HSE06-D3(BJ)//r2SCAN+rVV10 predicts that dicarbonyl(methylcyclopentadienyl)(nitrosyl)molybdenum adsorbed on methylated amorphous SiO$_{2}$ with 2.8 × 10¹⁴ Si-CH$_{3}$/cm² and 1.4 × 10¹⁴ OH/cm² (SiOCH model) (slab cell with a surface area of 1.45 nm²) (remark: not checked against measurements; one patch of a glass that a learned potential made; the slab may have a lower form) has an energy change on adsorption of the intact molecule (negative if bound) of -0.92 eV.
PBE0-D3(BJ) on r2SCAN+rVV10 geometries gives the reaction Si-O + HBr → Si-Br + H-O of one molecule with one Si-O bond in non-crystalline Si$_{2}$N$_{2}$O (for one representative 1.6 Å Si–O bond, attacked Si coordinated by 3 O and 1 N, leaving O by 2 Si, Si–O–Si angle 145°) (remark: a learned potential made the glass) a theoretical E$_{g}$ (Γ point, unreacted cell without the molecule) of 4.96 eV and a theoretical E$_{g}$(Γ) of the cell in the reactant complex of 4.91 eV.
hybrid DFT (HSE06) gives an Al atom (bonded to 4 O at 1.74 to 1.80 Å; 2.3 Å into the amorphous Al2O3 from the interface) in a stack of non-crystalline Al$_{2}$O$_{3}$ layer over a non-crystalline In$_{3}$GaZn$_{2}$O$_{8}$ underlayer (remark: one small model of the interface) an IAO atomic charge of aluminum in the electronic ground state of 1.35 e.
r2SCAN+rVV10 with PBEsol's Born charges and ε∞ predicts that rutile TiO$_{2}$ with 2 Ti replaced by Al and 1 oxygen vacancy in a supercell of 16 formula units (lowest arrangement found, (110) film strained 50% of the way to the lattice of SnO2, space group Cm, the ideal rutile cell's axes a ≤ b, single domain at 0 K and fixed strain) (remark: this method missed its lab check; the rutile cell can't hold a distortion that may lower it; for one orientation of the dopants; the cell is polar, so this may be a frozen ferroelectric's response; r2SCAN+rVV10 missed a lab check of how strain shifts anatase's soft mode; undoped rutile TiO2 comes out much too soft) has a field-induced polarization perpendicular to the film at 1 MV/cm, for the softer field polarity of 3.85 μC/cm2 and an out-of-plane W$_{st}$ at 1 MV/cm (softer field polarity) of 1.93 J/cm³.